transition-state theory on r²SCAN+rVV10 run on methyl-functionalized amorphous SiO2 (model of SiOCH) with 2.8 Si-CH3/nm² and 1.4 OH/nm², reaction C-H* + RuO4 → C-(RuO4·H)* at a full inhibitor layer of HCOOH (bound by HCOOH + OH* → CHO2* + H2O; 1.4 per nm²), less one molecule per cell,, 10 Pa gas pressure, 1.45 nm² cell (remark: not checked against measurements; one patch of a glass that a learned potential made; the slab may have a lower form; with estimated vibrations) finished: log10(A / s⁻¹) for the reaction from the adsorbed state at 250 °C = 11.4, log10 of the forward rate constant from the adsorbed state (s⁻¹) at 250 °C = -0.5
transition-state theory on r²SCAN+rVV10 run on bare Ru(0001), reaction HfCp2Cl2 → Hf(C5H5)2Cl* + Cl* (HfCp2Cl2 = dichlorobis(cyclopentadienyl)hafnium) at a full inhibitor layer of acetylacetone (enol) (bound by Hacac → C5H7O2* + ½ H2; 2.5 per nm²), 1.57 nm² cell, gas at 10 Pa (remark: not checked against measurements; from a constrained structure, not a true saddle; the inhibitors move aside, over an unknown barrier; the top may be a constrained point on the way into the layer; with estimated vibrations) finished: log10(A / s⁻¹) for the reaction from the adsorbed state at 250 °C = 11.6, log10 of the forward rate constant from the adsorbed state (s⁻¹) at 250 °C = 2.8
transition-state theory on r²SCAN+rVV10 run on bare TiN(100) surface, reaction SiMe3(OMe) → C4H11OSi* + H* (by C-H scission, with the H going to the surface's N; SiMe3(OMe) = methoxytrimethylsilane), 10 Pa gas pressure, 1.16 nm² cell (remark: this method missed its lab check on sticking probabilities; with estimated vibrations) finished: log10(A / s⁻¹) for the reaction from the adsorbed state at 250 °C = 12.5, log10 of the forward rate constant from the adsorbed state (s⁻¹) at 250 °C = 4.1
transition-state theory on r²SCAN+rVV10 run on clean W(110) surface, reaction MeSH → CH3S* + H* (by C-H scission; MeSH = methanethiol), 10 Pa gas pressure, 1.13 nm² cell (remark: this method missed its lab check on sticking probabilities; with estimated vibrations) finished: log10(A / s⁻¹) for the reaction from the adsorbed state at 250 °C = 13.8, log10 of the forward rate constant from the adsorbed state (s⁻¹) at 250 °C = 7.1
transition-state theory on r²SCAN+rVV10 run on amorphous HfO2 surface bearing 6.7 OH groups per nm², reaction O-H* + Hf(MeCp)2Me2 → O-Hf(MeCp)Me2* + MeCpH (Hf(MeCp)2Me2 = dimethylbis(methylcyclopentadienyl)hafnium) at a full inhibitor layer of (dimethylamino)trimethylsilane (bound by SiMe3(NMe2) + H* → SiC3H9* + C2H7N; 2.5 per nm²), less one molecule per cell,, 10 Pa gas pressure, 1.19 nm² cell (remark: not checked against measurements; one patch of a glass that a learned potential made; with estimated vibrations) finished: log10(A / s⁻¹) for the reaction from the adsorbed state at 250 °C = 11.9, log10 of the forward rate constant from the adsorbed state (s⁻¹) at 250 °C = -12.9
transition-state theory on r²SCAN+rVV10 run on β-Si3N4(0001) surface with OH and NH densities of 6.0 and 6.0 nm⁻², respectively, reaction Ru(PhEt)(Et-chd) → RuC8H12(H)* + C8H10* (addition of the surface's N-H to its Et-chd ligand and its Ru, with what it took from the surface in brackets, in which further bonds part too; Ru(PhEt)(Et-chd) = (1-ethyl-1,4-cyclohexadiene)(ethylbenzene)ruthenium), 10 Pa gas pressure, 1.50 nm² cell (remark: this method missed its lab check on sticking probabilities; a higher saddle may lie on the way; a lower path may exist; a spin crossing wasn't calculated; the slab has a lower form; with estimated vibrations) finished: log10(A / s⁻¹) for the reaction from the adsorbed state at 250 °C = 12.1, log10 of the forward rate constant from the adsorbed state (s⁻¹) at 250 °C = -11.5
transition-state theory on r²SCAN+rVV10 run on amorphous Al2O3 with 7.2 OH per nm², reaction O-H* + MoF6 → O-MoF5* + HF at a full inhibitor layer of butylphosphonic acid (bound by BuPO3H2 + OH* → PC4H10O3* + H2O; 5.4 per nm²), 1.11 nm² cell, gas at 10 Pa (remark: not checked against measurements; from a constrained structure, not a true saddle; one patch of a glass that a learned potential made; the reference layer relaxed to a lower form; the slab has a lower form; with estimated vibrations) finished: log10(A / s⁻¹) for the reaction from the adsorbed state at 400 °C = 10.3, log10 of the forward rate constant from the adsorbed state (s⁻¹) at 400 °C = -25.7
transition-state theory on r²SCAN+rVV10 run on bare Mo(110), reaction MoCp2H2 → C10H11Mo* + H* (by C-H scission; MoCp2H2 = bis(cyclopentadienyl)dihydridomolybdenum), 1.12 nm² cell, gas at 10 Pa (remark: this method missed its lab check on sticking probabilities; the adsorbed molecule has a nearly broken bond; with estimated vibrations) finished: log10(A / s⁻¹) for the reaction from the adsorbed state at 250 °C = 13.1, log10 of the forward rate constant from the adsorbed state (s⁻¹) at 250 °C = 9.3
transition-state theory on r²SCAN+rVV10 run on model native oxide of Mo: a-MoO3, 4.1 OH nm⁻², reaction O-[C3H9Si]* + HfCl4 → O-HfCl3* + [C3H9Si]Cl at a full inhibitor layer of (dimethylamino)trimethylsilane (bound by SiMe3(NMe2) + H* → SiC3H9* + C2H7N; 2.7 per nm²), less one molecule per cell,, 10 Pa gas pressure, 1.46 nm² cell (remark: not checked against measurements; one patch of a glass that a learned potential made; with estimated vibrations) finished: log10(A / s⁻¹) for the reaction from the adsorbed state at 250 °C = 13.1, log10 of the forward rate constant from the adsorbed state (s⁻¹) at 250 °C = -5.0
transition-state theory on r²SCAN+rVV10 run on clean Cu(100) surface, reaction BuSH → SH* + C4H9* (BuSH = butanethiol), 10 Pa gas pressure, 1.01 nm² cell (remark: this method missed its lab check on sticking probabilities; with estimated vibrations) finished: log10(A / s⁻¹) for the reaction from the adsorbed state at 250 °C = 13.1, log10 of the forward rate constant from the adsorbed state (s⁻¹) at 250 °C = 5.3